- BaSi2O5 (space group C2/c), (100) facet, half a plane of O termination above half a plane of SiO, half a plane of SiO, half a plane of O and O: r2SCAN meta-GGA specific surface energy 1.1 J m⁻²